DFT results

SnSiO4 (No. 113) by rigid-ion Morse (force field) → volume 10.1 Å³/atom
B2 WMo (Pm-3m), (110) surface, 13.3 Å film by DFT-LDA → density of states within about 0.2 eV of the Fermi level 0.628 states/eV per atom
Ag4WO4 (silver tungsten oxide) (No. 139), (110) slab, thickness t = 9.9 Å by WC (remark: doubtful: it includes the strain energy of another functional's geometry) → surface energy 0.41 J/m2
K2NiF4-type Sr2MnO4, (001) slab, thickness t = 18.8 Å by AM05 (remark: not the ground state) → largest spin moment on one atom 2.640 μB
V2Te3 (vanadium telluride) (No. 148) by revPBE → net magnetic moment 0.81 μB/atom
Fe-Ni compound Fe3Ni2 (No. 12), (100) slab, thickness t = 5.7 Å by AM05 → calculated band gap 0.00 eV
In2GaAlO6 (P-6m2), neutral Li interstitial, 30-atom cell, from the pure elements by PBEsol+D3(BJ) (remark: doubtful: it includes the strain energy of another functional's geometry) → formation energy 0.14 eV
PdTiMoS6 (Cm), sheet, 3 layers by DFT-LDA (remark: doubtful) → work function 5.85 eV
Pb5S4Se (No. 166), (11-20) slab, thickness t = 6.4 Å by GGA-PBE → mean distance to the nearest neighbour 2.747 Å, distance between the film's outermost nuclei 4.236 Å, shortest distance between two atoms 2.610 Å
HfTiO4 (hafnium titanium oxide) (No. 119), (100) slab, thickness t = 7.7 Å by PET-OMat-S (machine-learned potential) → surface energy 0.68 J/m2
KScO2 (potassium scandium oxide) (No. 166), (11-20) slab, thickness t = 8.0 Å by DFT-LDA → surface energy 1.35 J/m2
Ru-Ir-Cu-Al compound Ru4IrCu3Al6 (No. 38), gallium on the aluminum site (site 3 of 6), x_Ga = 16.7% by LDA (VWN) → density of states within about 0.4 eV of the Fermi level 0.500 states/eV per atom
GeSi11 (No. 156), cobalt on the silicon site (site 3 of 11), 1 of 33 replaced by PET-OMat-S (machine-learned potential) → substitution energy 1.89 eV
InGa5P3As3 (P31m), (10-10) surface, 18.1 Å film by r²SCAN → electron affinity 3.87 eV
Ru-Pt-Ni compound Ru2PtNi (No. 8), (010) slab, thickness t = 5.3 Å by r²SCAN → calculated band gap 0.00 eV
Co-Cu compound CoCu (No. 187), (11-20) slab, thickness t = 7.5 Å by GGA-PBE → work function 4.43 eV
Bi4Sb2Te9 (No. 12) by PBE+D3(BJ) → formation energy -0.19 eV/atom
Ti3Sn (Cmcm), (001) surface, 9.5 Å film by MACE-MPA-0 (machine-learned potential) → surface energy 1.47 J/m2
Fe-Pt-Ni compound FePt2Ni3 (No. 123) by GGA-PBEsol (remark: doubtful) → bulk modulus 237 GPa
YScInN3 (Imm2), (010) surface, 7.0 Å film by HSE → ionization energy 4.34 eV
beta-Nb2N (No. 162), (11-20) slab, thickness t = 7.8 Å by GGA-PBE → density of states within about 0.2 eV of the Fermi level 0.681 states/eV per atom
In2AlNSb2 (No. 119), (100) slab, thickness t = 8.2 Å by GGA-PBEsol → surface energy 0.40 J/m2
Co2GeSi (No. 4), (100) slab, thickness t = 4.5 Å by PW91 (remark: doubtful: it includes the strain energy of another functional's geometry) → surface energy 1.56 J/m2
Ta2AsP (No. 187), (11-20) slab, thickness t = 8.3 Å by r²SCAN → density of states within about 0.2 eV of the Fermi level 0.350 states/eV per atom